First-principles data

O2 on the Pt(111) surface strained by +2% with 1/4 monolayer of preadsorbed oxygen by r2SCAN (VASP) => O2 dissociation barrier 0.14 eV, O2 dissociative adsorption energy -1.69 eV, work function before O2 arrives 5.89 eV